Simulation summary

1. Mg2SSe (P-4m2): r2SCAN lattice parameter a 4.100 Å, unit-cell edge length c 5.787 Å, calculated density 2.725 g/cm³, mean nearest-neighbour distance 2.488 Å, smallest first-neighbour distance of sulfur 2.467 Å, first-shell S bond distance (max.) 2.467 Å